{"compound": "SnAt2", "system": "sheet, two layers, turned 180°, At over At", "method": "DFT (LDA)", "VBM depth below vacuum [eV]": 5.4}